DFT results

Crystal & System & Theory & Remark & r(Mo-H) [Å] & Shortest Mo-Mo bond distance [Å] & Maximum bond distance r$_{max}$(Mo–Mo) [Å] & Smallest r(Mo–C) to the adsorbed species [Å] & Longest surface–adsorbate Mo–C bond [Å] \\
\hline
clean Mo(110) surface & surface Mo atom (bonded to H and 10 Mo, and to 2 C of the adsorbate; 0.1 Å above the adsorbate-free surface's top heavy atom) beside intact adsorbed (2,4-dimethylpentadienyl)(ethylcyclopentadienyl)ruthenium, adsorption density 0.89 nm⁻² & r²SCAN+rVV10 & partly dissociated, with a bond stretched by over 18% & 2.10 & 2.72 & 3.15 & 2.42 & 2.53 \\